When InGaAl2N4 [P-42m, #111] ((110)-plane biaxial strain: +2.4%) is calculated with r²SCAN, the lattice parameter along the a axis is 4.585 Å, the c-axis lattice parameter is 4.667 Å, the crystallographic density Dx is 4.989 g/cm^3, the average nearest-neighbor distance is 1.961 Å, the shortest Ga nearest-neighbour distance is 1.992 Å and the distance from gallium to the furthest atom in its first coordination sphere is 2.009 Å.